Calculated properties

* gas-phase reaction SbH2(OH) → SbH2 + OH: a collision-limit estimate on r2SCAN-D4//PBE0-D3(BJ) (remark: not checked against measurements) common logarithm of an upper bound on the high-pressure-limit rate constant in s⁻¹ at 200 °C -16.5, common logarithm of an upper bound on the high-pressure-limit rate constant in s⁻¹ at 300 °C -10.6, common logarithm of an upper bound on the high-pressure-limit rate constant in s⁻¹ at 400 °C -6.4
* vacant O site in amorphous In–Zn oxide (In:Zn = 2:1), model 5 (168 atoms/cell): HSE06 (relaxed in HSE06) (remark: a learned potential made the glass; not checked against measurements; the RPA puts such levels lower in energy; corrected for the glass's own relaxation) E_CBM − ε(+2/0), each charge state in its own ground-state site -0.52 eV